First-principles data

We ran DFT (r2SCAN) on LaAuCu₂ [Cmcm, orthorhombic] and found that its volume is 19 Å³/atom.